r²SCAN ΔSCF on r²SCAN+rVV10 geometries predicts that a Y atom (bonded to 15 C, and to O of the surface) of intact adsorbed Y(EtCp)3 on α-cristobalite SiO2(101) with 4.9 single silanols per nm² (coverage 0.61 per nm²) (remark: its lab check passed, but had no case like this; its calibration, in a metal, may not carry over; less sure for a transition metal in a compound) has a core-level Y 3d5/2 binding energy (from the vacuum level of the adsorbate-free surface, calibrated to one measured line) of 162.05 eV.

PBEsol ΔSCF on r²SCAN+rVV10 geometries gives a surface Y atom (bonded to 5 O, and to Cl of the adsorbate; 1.5 Å below the adsorbate-free surface's top heavy atom) beside reacted SiMe3Cl (split into C3H9Si (on O) and Cl (on Y)) on fluorinated bixbyite Y2O3(111), with 3.1 bridging F per nm² (coverage 0.52 per nm²) (remark: its lab check passed, but had no case like this; its calibration, in a metal, may not carry over; other products may be lower; less sure for a transition metal in a compound) a core-level Y 3d5/2 binding energy (from the vacuum level of the adsorbate-free surface, calibrated to one measured line) of 161.00 eV.